Simulation summary

ferroelectric orthorhombic (Pca2_1) ZrO2 with 1.56% uncompensated oxygen vacancies (per O site), (001) film, biaxial misfit strain +2%, Zr32O63 computational cell, one domain, axis 1 longest, P defined relative to fluorite and pointing along axis 3 by r2SCAN+rVV10 → clamped-ion piezoelectric stress constant e33 0.62 C/m², ion-relaxation contribution to e33 -3.08 C/m², clamped-ion C33 397 GPa
amorphous SiO2 surface with 4.1 OH groups per nm², band of the Si-O stretch of OH bonded to Si (mixed with the motion of the slab's own bonds; the higher in wavenumber of 2 such; 2 modes per cell) at the reacting site after the step O-H* + SiMe3(NMe2) → O-SiMe2(NMe2)* + CH4, simulation cell of 1.5 nm² by PBEsol (remark: not checked against measurements; one small patch, and a learned potential made the glass; the product may have lower forms; rough, from few k-points) → per-cell infrared absorption intensity summed over x and y in the surface plane 290 km/mol
oxidation of the Si–H bond in Si(OH)F2-H by H2O2 in aqueous solution, microsolvated by 3 additional H2O, c(etchant) = 1 mol/L, oxidation in multiple steps by LC-ωPBE-D3(BJ)/SMD//B3LYP-D4 (remark: this method missed its lab check) → largest free energy barrier at 25 °C measured from the reactants or any preceding minimum 114.0 kJ mol⁻¹, log10(k_Eyring/s⁻¹) per bond at 25 °C with 1 mol/L etchant -7.2
amorphous Ga2O3, Ga atom (neighbours O at 1.79, 1.85, 1.90 and 1.93 Å; nearest metal Ga at 2.71 Å; 3.42 Å from the defect) at an O vacancy (charge +2; the missing O was bonded to 3 Ga; nearest metals Ga at 1.8 Å, Ga at 2.2 Å, Ga at 2.4 Å, Ga at 2.4 Å and Ga at 3.2 Å) by HSE06 ΔSCF on r2SCAN geometries (remark: not checked against measurements; a learned potential made the glass; includes a lasting rearrangement of the glass; without the cell's charged background, about 0.2 eV higher per unit of positive charge) → Ga 2p core-level shift (CLS) from the mean Ga binding energy in the pristine film 0.41 eV
clean copper (111) surface, reaction MoO2Br2 → MoO2Br* + Br*, A = 0.88 nm², P = 10 Pa by transition-state theory on rev-vdW-DF2//r2SCAN+rVV10 (remark: this method missed its lab check on sticking probabilities; a structure isn't fully relaxed; an unconfirmed saddle; the product can fall back, so it assumes a further step that takes 1 s; with estimated vibrations) → common logarithm of the net per-site reaction rate in s⁻¹ at 150 °C, competition from other reactions ignored 3.8, common logarithm of the net per-site reaction rate in s⁻¹ at 250 °C, competition from other reactions ignored 0.8, common logarithm of the net per-site reaction rate in s⁻¹ at 350 °C, competition from other reactions ignored -1.4, common logarithm of the net per-site reaction rate in s⁻¹ at 450 °C, competition from other reactions ignored -2.9
CaF2 (Fm-3m), O on F's site next to interstitial H, charge 0, C3v symmetry, local vibrational mode: the highest of 2, mainly a stretch of O-H by r2SCAN → 1D anharmonic fundamental frequency along this mode 3585 cm^-1, anharmonic first-overtone frequency 7010 cm^-1, anharmonically corrected fundamental band position after H-to-D exchange 2643 cm^-1, hydrogen-to-deuterium ratio of anharmonic vibrational wavenumbers 1.356, anharmonic frequency shift relative to the harmonic value -4.2 %
formation of IrCl(CO)2 and SiH2ClOC(CH3)(CHC(CH3)(O)) from Ir(acac)(CO)2 and SiH2Cl2 via gas-phase ligand exchange, acac: acetylacetonate by ωB97M-V//ωB97X-D3(BJ) (remark: not checked against measurements) → TS enthalpy at 298 K relative to separated reactants (singlet pathway, step 2 of 2) 81.8 kJ mol⁻¹
RuAl (Pm-3m), randomly placed interstitial O atoms, 6.1 per 100 lattice sites by PBEsol → shortest O–O distance 2.61 angstrom, smallest separation between any oxygen atom and its nearest aluminum neighbour 1.79 angstrom, smallest separation between any oxygen atom and its nearest ruthenium neighbour 1.96 angstrom, shortest Al–Al distance 2.50 angstrom, smallest separation between any aluminum atom and its nearest ruthenium neighbour 2.40 angstrom, shortest Ru–Ru distance 2.61 angstrom
clean tungsten (110) surface, reaction HfCl4 → HfCl3* + Cl* at a full inhibitor layer of hexanethiol (bound by HexSH → C6H13S* + ½ H2; 6.1 per nm²), A = 1.48 nm², P = 10 Pa by transition-state theory on rev-vdW-DF2//r2SCAN+rVV10 (remark: not checked against measurements; a higher saddle may lie on the way; from a constrained structure, not a true saddle; the inhibitors move aside, over an unknown barrier; the top may be a constrained point on the way into the layer; with estimated vibrations) → base-10 logarithm of the unimolecular rate constant from the adsorbed state in s⁻¹ at 250 °C -8.5
OH-terminated amorphous Al2O3 (7.2 OH nm⁻²), reaction Mo(MeCp)(CO)2(NO) → Mo(MeCp)(CO)(NO)* + CO (Mo(MeCp)(CO)2(NO) = dicarbonyl(methylcyclopentadienyl)(nitrosyl)molybdenum) at a full inhibitor layer of aniline (bound by aniline + OH* → C6H6N* + H2O; 4.5 per nm²), A = 1.11 nm², P = 10 Pa by transition-state theory on r2SCAN+rVV10 (remark: not checked against measurements; a structure isn't fully relaxed; a surface atom is drawn up, over an unknown barrier; from a constrained structure, not a true saddle; one patch of a glass that a learned potential made; the final products' energy is unknown; the slab has a lower form; with estimated vibrations) → common logarithm of the net per-site reaction rate in s⁻¹ at 150 °C, competition from other reactions ignored -70.3, common logarithm of the net per-site reaction rate in s⁻¹ at 250 °C, competition from other reactions ignored -57.4, common logarithm of the net per-site reaction rate in s⁻¹ at 350 °C, competition from other reactions ignored -48.6
amorphous InGaZnO4, O atom (neighbours Zn at 1.97 Å (which has 2 O), Zn at 2.01 Å (4 O), In at 2.20 Å (6 O), In at 2.23 Å (6 O); 2.42 Å from the defect) at an O vacancy holding one H (charge -1; as H on metal; the missing O was bonded to 1 Ga and 2 Zn; nearest metals Ga at 1.7 Å, Zn at 1.9 Å, Zn at 2.1 Å, Ga at 3.2 Å and Ga at 3.6 Å) by LAK on r2SCAN geometries (remark: such values missed their lab check; a learned potential made the glass; it may ionize in a larger cell; metals trap two of the electrons, and in HSE06 such forms are almost never as stable as charge +1) → nuclear quadrupole coupling constant C_Q of ¹⁷O 2.88 MHz, asymmetry η_Q of the quadrupole coupling tensor 0.31
gas-phase ion-pair formation e⁻ + TiF3(NMe2) → TiF2(NMe2)⁺ + F⁻ + e⁻ by r2SCAN-D4//ωB97X-D3(BJ) (remark: not checked against measurements) → thermodynamic threshold energy at 0 K 10.05 eV
the gas-phase ion-pair formation e⁻ + AlMe(OH)2 → Al(OH)2⁺ + CH3⁻ + e⁻ by CCSD(T)//ωB97X-D3(BJ) (remark: not checked against measurements; a structure keeps a stray imaginary mode) → thermodynamic threshold energy at 0 K 10.79 eV
the gas-phase reaction IrCl(CO)2 + H2 → IrH(CO)2 + HCl by transition-state theory on CCSD(T)//PBE0-D3(BJ) (remark: not checked against measurements; the saddle lies below the separated products; oxidative addition wasn't searched) → log10(k′/s⁻¹), with k′ the pseudo-first-order rate constant at 100 Pa co-reactant and 200 °C -2.7, log10(k′/s⁻¹), with k′ the pseudo-first-order rate constant at 100 Pa co-reactant and 300 °C -0.8, log10(k′/s⁻¹), with k′ the pseudo-first-order rate constant at 100 Pa co-reactant and 400 °C 0.6
gas-phase dissociation ZrCl2(OtBu)⁻ → ZrCl2⁻ + OtBu by ωB97M-V//ωB97X-D3(BJ) (remark: not checked against measurements) → ΔE of dissociation at 0 K 4.79 eV
O at an interstitial site in amorphous Ga-Zn oxide (Ga:Zn = 5:1 at. ratio), at a site where it rests at charge 0 as a peroxide ion, with O bonded to Ga at 1.84 Å, and O bonded to Ga at 1.87 Å, Ga at 1.93 Å by DD-PBE0 (remark: a learned potential made the glass; not checked against measurements, and a related check on crystals missed; one site in one model) → E_c − ε(2-/0) 2.21 eV, ε(2-/0) − E_v 2.48 eV
reaction Ru(EtCp)(dmpd)* + H* → Ru(EtCp)* + Hdmpd* on Ru(10-15), Hdmpd: 2,4-dimethyl-1,3-pentadiene, dmpd: 2,4-dimethylpentadienyl by harmonic transition-state theory on optB88-vdW//rev-vdW-DF2 (remark: the same calculation in rev-vdW-DF2 missed its lab check on barriers; the barrier may be far too high, as the path may not begin at the reactant's lowest pose; only an estimate, as no saddle converged) → 200 °C forward rate constant per site at unit coverages, log10(k/s⁻¹) -5.4, 300 °C forward rate constant per site at unit coverages, log10(k/s⁻¹) -2.2, 400 °C forward rate constant per site at unit coverages, log10(k/s⁻¹) 0.1, log10 of the site-normalized backward rate constant in s⁻¹ at unit coverages, 300 °C -16.0
OH-terminated amorphous HfO2 (6.7 OH nm⁻²), reaction O-H* + SiPh(OMe)3 → O-SiPh(OMe)2* + MeOH (SiPh(OMe)3 = trimethoxy(phenyl)silane), A = 1.19 nm², P = 10 Pa by transition-state theory on optB88-vdW//r2SCAN+rVV10 (remark: r2SCAN+rVV10 missed its lab check on sticking probabilities; includes a surface proton's move; one patch of a glass that a learned potential made; the saddle covers only part of the step) → activation energy for reaction out of the adsorbed state from the Arrhenius equation at 250 °C 0.62 eV, base-10 logarithm of the unimolecular rate constant from the adsorbed state in s⁻¹ at 250 °C 7.1
H-containing amorphous SiBCN (8 at.% H, simulated as Si28B24N54C8H10), reaction B-N + H2 → B-H + H-N of one molecule with one B-N bond, at one 1.49 Å bond picked as typical, with the attacked B bonded to 2 N and 1 C, and the leaving N to 1 B and 2 Si at angles of 104° and 129° to the bond, in the product by r2SCAN+rVV10 (remark: the glass is a bond-switching model) → q_Bader(attacked B) 2.04 e, net Bader charge on the departing N -2.02 e, AIM charge on the attacking hydrogen atom from the reactant molecule -0.63 e, Bader charge on the transferred H atom 0.42 e
gas-phase dissociation MoOCl(OEt) → MoO(OEt) + Cl by CCSD(T)//ωB97X-D3(BJ) (remark: not checked against measurements; some of this molecule's thresholds have a large triples correction) → D_0 4.29 eV
β-Si3N4 (P63/m), Au on Si's site, charge +1, spin 1, about C1 symmetry, nucleus: Au with 4 N at 1.94 to 2.14 Å, part of the defect, 1.94 Å from the atom with the most spin by DD-PBE0 on HSE06 geometries → N↑ − N↓ in the atom's Voronoi cell 0.331 electrons
NH2/OH/NH-terminated amorphous Si2N2O (1.7, 3.4 and 3.4 groups/nm², respectively), reaction N-H* + Ge2H6 → N-GeH3* + GeH4, supercell area of 1.18 nm² by r2SCAN+rVV10 (remark: not checked against measurements; its edge-sharing tetrahedra may be unusually reactive; one patch of a glass that a learned potential made; the slab has a lower form) → E(adsorbed products) − E(separated reactants) -0.13 eV, overall energy change of reaction from isolated reactants to isolated products 0.19 eV, reaction energy for desorption of the gaseous product 0.32 eV
MoZn7 (Fm-3m) by r2SCAN → lattice parameter a 7.702 angstrom
Pca2₁ HfO2 with 6.25% Gd on cation sites, compensated by vacancies on 1.56% of O sites, biaxially strained (+1%) (001) film, one Hf30Gd2O63 special quasi-random supercell, monodomain state, direction 1 the long axis and direction 3 the polar axis, with P measured from fluorite by r2SCAN+rVV10 (remark: not checked against measurements) → d33,eff of a clamped film along the film normal -4.61 pm/V
gas-phase dissociation SnH2(NMe2) → SnH(NMe2) + H by CCSD(T)//ωB97X-D3(BJ) (remark: not checked against measurements) → D_0 1.41 eV
gas-phase reaction MoH2Cp2 + SiH3OSiOSiH3 → MoH(SiH(OSiH3)2)Cp2, second reactant: a molecular model of a twofold Si, which is a silylene; surface modeled: silica by PW6B95-D3(BJ)//ωB97X-D3(BJ) (remark: not checked against measurements) → enthalpy of reaction at 298 K -199.6 kJ mol⁻¹
adsorbed layer of N atoms on Al/Ni-terminated NiAl(110), A = 0.94 nm² by RPBE//rev-vdW-DF2 (remark: not checked against measurements; lies above a mixture of thinner and denser layers in rev-vdW-DF2) → mean formation energy per adsorbate at 4.3 per nm², against N2(g) 0.42 eV
zinc blende SiGe, O interstitial complexed with a substitutional B impurity at the Si site (O_{i}–B_{Si}), an ordered alloy, charge -1, atom: B with 4 Ge at 2.09 to 2.15 Å, part of the defect by r2SCAN ΔSCF (remark: such values missed their lab check, which had only other elements; one k-point can split like atoms by about 0.3 eV) → B 1s BE shift referenced to the boron-on-germanium defect with charge -1 0.33 eV, B 1s initial-state CLS vs. B_Ge (q = -1) 0.51 eV, final-state contribution to the B 1s core-level shift relative to B on the Ge site in charge state -1 -0.18 eV
Ca3Ti2O7 (Ruddlesden-Popper), stress-free, space group Cmc21, the ideal Ruddlesden-Popper cell's axes a ≤ b, single domain at 0 K and fixed strain by LDA (remark: the same calculation in r2SCAN+rVV10 missed its lab check; the cell is polar, so this may be a frozen ferroelectric's response) → relative permittivity ε_r in the b direction from the D–E chord between ±1 MV/cm 76.1, polarisation response to a 1 MV/cm field along b, in the less polarisable sense 5.67 μC/cm², dielectric energy density at 1 MV/cm applied in the less easily polarised sense of the b axis 2.69 J/cm³, ΔP_b from 0 to 1 MV/cm (E ∥ b, softer sense) 7.63 μC/cm², charged energy density for a b-axis field of 1 MV/cm with the dielectrically softer polarity 3.95 J/cm³
Fe-doped tetragonal (P42/nmc) HfO2 with Fe on 12.5% of cation sites and compensating vacancies on 3.12% of O sites, fully relaxed, single Hf28Fe4O62 SQS by r2SCAN+rVV10 (remark: this method missed its lab check; the tetragonal cell is distorted, and is tetragonal only on average) → one third of the trace of the static dielectric tensor at fixed strain 25.5, lowest principal static dielectric constant at constant strain 21.7, intermediate principal value of the clamped static dielectric tensor 26.4, maximum principal value of the clamped static dielectric tensor (constant strain) 28.3
splitting of adsorbed cyclo[CH(SiCl2)CHCHCHCH] into surface-bound Cp and SiCl2 fragments on the RhSi(011) slab terminated by silicon (MnP-type phase, cell edges b < a < c) by r2SCAN+rVV10//rev-vdW-DF2 (remark: the same calculation in rev-vdW-DF2 missed its lab check) → E_TS − E_IS, with the adsorbed reactant as initial state 1.11 eV
WF(NH2) + F channel of gas-phase WF2(NH2) dissociation by r2SCAN-D4//ωB97X-D3(BJ) (remark: not checked against measurements; a ground state's spin is unsure) → D_0 6.16 eV